Computed values

## trigonal Ac2O3 (01-11) on a tetragonal Rb2HgO2 (101) substrate
r2SCAN+rVV10 with HSE06 band edges results
barrier height for holes going from Ac2O3 to Rb2HgO2: 0.0303 eV
barrier height for electrons going from Rb2HgO2 to Ac2O3: 1.52 eV

## cubic Cu3TaSe4 (110) on a cubic BaSnO3 (110) substrate, coincidence cell 2
r2SCAN+rVV10 with HSE06 band edges results
barrier height for holes going from Cu3TaSe4 to BaSnO3: 2.58 eV
barrier height for electrons going from BaSnO3 to Cu3TaSe4: 2.39 eV

## rock-salt KF (100) on a tetragonal CaMoO4 (001) substrate
r2SCAN+rVV10 with HSE06 band edges results
barrier height for holes going from KF to CaMoO4: -1.28 eV
barrier height for electrons going from CaMoO4 to KF: 2.30 eV

## rhombohedral B6As (10-11) on a cubic InP (110) substrate
r2SCAN+rVV10 with HSE06 band edges results
barrier height for holes going from B6As to InP: -0.367 eV
barrier height for electrons going from InP to B6As: 1.64 eV

## antifluorite Li2O (111) on a tetragonal KGa3 (110) substrate
r2SCAN+rVV10 with HSE06 band edges results
barrier height for holes going from Li2O to KGa3: -3.11 eV
barrier height for electrons going from KGa3 to Li2O: 3.04 eV

## rhombohedral GeSb2Te4 (0001) on a hexagonal SrIn2P2 (0001) substrate
r2SCAN+rVV10 with HSE06 band edges results
barrier height for holes going from GeSb2Te4 to SrIn2P2: 0.0353 eV
barrier height for electrons going from SrIn2P2 to GeSb2Te4: -0.740 eV

## cubic SrMnO3 (100) on an orthorhombic Gd3NbO7 (010) substrate
r2SCAN+rVV10 with HSE06 band edges results
remark: 4f levels left out
barrier height for holes going from SrMnO3 to Gd3NbO7: -0.462 eV
barrier height for electrons going from Gd3NbO7 to SrMnO3: -2.77 eV

## zinc-blende BeTe (110) on a tetragonal CuGaSe2 (110) substrate
r2SCAN+rVV10 with HSE06 band edges results
barrier height for holes going from BeTe to CuGaSe2: 0.197 eV
barrier height for electrons going from CuGaSe2 to BeTe: 1.22 eV

## α-SrTa2O6 (001) on a cubic Si (110) substrate
r2SCAN+rVV10 with HSE06 band edges results
barrier height for holes going from SrTa2O6 to Si: -4.07 eV
barrier height for electrons going from Si to SrTa2O6: -0.386 eV

## hexagonal GaN (10-10) on a wurtz-stannite Cu2CdSiS4 (110) substrate
r2SCAN+rVV10 with HSE06 band edges results
barrier height for holes going from GaN to Cu2CdSiS4: -1.07 eV
barrier height for electrons going from Cu2CdSiS4 to GaN: -0.231 eV

## tetragonal Ga2Te5 (121) on a cubic ZnS (110) substrate
r2SCAN+rVV10 with HSE06 band edges results
barrier height for holes going from Ga2Te5 to ZnS: 0.885 eV
barrier height for electrons going from ZnS to Ga2Te5: -1.02 eV

## tetragonal MnO2 (100) on a rock-salt NiO (100) substrate
r2SCAN+rVV10 with HSE06 band edges results
barrier height for holes going from MnO2 to NiO: 0.0449 eV
barrier height for electrons going from NiO to MnO2: -2.81 eV

## tetragonal ZnF2 (110) on a zircon-type ZrSiO4 (100) substrate
r2SCAN+rVV10 with HSE06 band edges results
barrier height for holes going from ZnF2 to ZrSiO4: -0.438 eV
barrier height for electrons going from ZrSiO4 to ZnF2: -0.774 eV

## cubic ScPtSb (110) on a tetragonal CuGaSe2 (110) substrate
r2SCAN+rVV10 with HSE06 band edges results
barrier height for holes going from ScPtSb to CuGaSe2: 0.801 eV
barrier height for electrons going from CuGaSe2 to ScPtSb: 0.215 eV

## cubic InSb (110) on a cubic YNiBi (110) substrate, coincidence cell 2
r2SCAN+rVV10 with HSE06 band edges results
barrier height for holes going from InSb to YNiBi: -0.337 eV
barrier height for electrons going from YNiBi to InSb: -0.468 eV

## cubic Ag3PO4 (100) on a tetragonal Sr3Ti2O7 (001) substrate
r2SCAN+rVV10 with HSE06 band edges results
barrier height for holes going from Ag3PO4 to Sr3Ti2O7: -0.386 eV
barrier height for electrons going from Sr3Ti2O7 to Ag3PO4: -2.07 eV

## tetragonal AlInAs2 (112) [zincblende (110)] on a tetragonal HgCdTe2 (100) [zincblende (110)] substrate
r2SCAN+rVV10 with HSE06 band edges results
barrier height for holes going from AlInAs2 to HgCdTe2: 0.0535 eV
barrier height for electrons going from HgCdTe2 to AlInAs2: 1.02 eV

## orthorhombic Sb2S3 (100) on a cubic K2PtCl6 (110) substrate
r2SCAN+rVV10 with HSE06 band edges results
barrier height for holes going from Sb2S3 to K2PtCl6: 2.20 eV
barrier height for electrons going from K2PtCl6 to Sb2S3: 1.06 eV

## P4/nmm SrTiN2(001) on Fd-3m Si(100)
r2SCAN+rVV10 with HSE06 band edges results
barrier height for holes going from SrTiN2 to Si: -1.04 eV
barrier height for electrons going from Si to SrTiN2: -0.236 eV

## Cmc21 Zn2PN3(100) on Pbca HfO2(010)
r2SCAN+rVV10 with HSE06 band edges results
barrier height for holes going from Zn2PN3 to HfO2: 1.06 eV
barrier height for electrons going from HfO2 to Zn2PN3: -0.738 eV

## Pnma YF3(010) on C2/m BaBiO3(010)
r2SCAN+rVV10 with HSE06 band edges results
barrier height for holes going from YF3 to BaBiO3: -4.46 eV
barrier height for electrons going from BaBiO3 to YF3: 5.26 eV

## I-42m Ag2BaGeS4(100) on Pmc21 AlInN2(110) [wurtzite (10-10)]
r2SCAN+rVV10 with HSE06 band edges results
barrier height for holes going from Ag2BaGeS4 to AlInN2: 1.31 eV
barrier height for electrons going from AlInN2 to Ag2BaGeS4: 0.425 eV

## fluorite CaF2 (111) on an orthorhombic Ag2SO4 (001) substrate
r2SCAN+rVV10 with HSE06 band edges results
barrier height for holes going from CaF2 to Ag2SO4: -3.01 eV
barrier height for electrons going from Ag2SO4 to CaF2: 3.32 eV

## P-4m2 InGaAs2(100) [zincblende (110)] on F-43m GaSb(110)
r2SCAN+rVV10 with HSE06 band edges results
barrier height for holes going from InGaAs2 to GaSb: -0.523 eV
barrier height for electrons going from GaSb to InGaAs2: -0.578 eV